Sn3S4Se2 [R3], 2D sheet, 1-layer by rVV10 => average electron effective mass 0.37 mₑ
BaScCuTe3 [P21/m] by r2SCAN meta-GGA => average electron effective mass 0.55 mₑ
Sr4TeSeH4 [P2/m] by DFT (PBEsol) (remark: doubtful: it relaxed to a cell whose proportions differ from the given one's by over 8%) => average electron effective mass 0.40 mₑ
TlCdSbBr6 [P312] by DFT (PBEsol) => average electron effective mass 1.04 mₑ
LiAlS2 [I-42d] by revTPSS => average electron effective mass 0.42 mₑ
B5P2AsSb2 [R3m] by DFT (PBEsol) => average electron effective mass 0.31 mₑ
PbCdI4 [C2/m], 2D sheet, N = 2 layers by rVV10 => average electron effective mass 0.35 mₑ
CuAsO2 [P-1] by MS1 => average electron effective mass 0.86 mₑ
Fr2KCl3 [P-3m1] by r2SCAN meta-GGA => average electron effective mass 0.43 mₑ
Cu4C4N4SeS3 [R3m] by HSE06 hybrid DFT => average electron effective mass 0.50 mₑ
LiO2Cl [P4_2/ncm] by r2SCAN+D3(BJ) => average electron effective mass 1.10 mₑ
ZrS2Br2 [P-1], 2D sheet, N = 2 layers by HISS => average electron effective mass 3.02 mₑ